Computed values

crystal	case	method	remark	result
gas-phase reaction MoPhF5 → MoF5 + Ph	-	ωB97M(2)//PBE0-D3(BJ)	not checked against measurements	bond dissociation enthalpy at 298 K 151.3 kJ/mol
gas-phase reaction Ti(NMe2)(OiPr)3 → Ti(NMe2)(OiPr)2 + OiPr	-	r2SCAN-D4//PBE0-D3(BJ)	not checked against measurements	bond dissociation enthalpy at 298 K 412.9 kJ/mol
gas-phase reaction HfF4(AsH3) → HfF4 + AsH3	-	CCSD(T)//PBE0-D3(BJ)	not checked against measurements	bond dissociation enthalpy at 298 K 29.9 kJ/mol
gas-phase reaction NiCl2(py) → NiCl2 + pyridine	py: pyridine	CCSD(T)//PBE0-D3(BJ)	the program warned about an electronic state	bond dissociation enthalpy at 298 K 157.2 kJ/mol
gas-phase reaction As(SiH3)3 → As(SiH3)2 + SiH3	-	CCSD(T)//PBE0-D3(BJ)	-	bond dissociation enthalpy at 298 K 283.0 kJ/mol
gas-phase reaction W(tBu)Cl5 → WCl5 + tBu	-	ωB97M(2)//PBE0-D3(BJ)	spin-orbit coupling is treated only roughly	bond dissociation enthalpy at 298 K 77.0 kJ/mol
gas-phase reaction ZrBr3 → ZrBr2 + Br	-	CCSD(T)//PBE0-D3(BJ)	not checked against measurements; a ground state's spin is unsure	bond dissociation enthalpy at 298 K 445.3 kJ/mol
gas-phase reaction FeCl → Fe + Cl	-	PBE0-D3(BJ)	a ground state's spin is unsure	bond dissociation enthalpy at 298 K 343.6 kJ/mol; ΔS(298 K, 1 bar) for the reaction 97 J/(mol K)